Simulation summary

Formula	System	Theory	Shortest bond from adsorbate O to surface Cu [Å]	Largest change in P-O bond length on adsorption [Å]	Largest change in O-H bond length on adsorption [Å]
BuPO3H2 adsorbed on bare Cu(111)	coverage 0.67 per nm², intact	r2SCAN+rVV10	2.02	0.027	0.019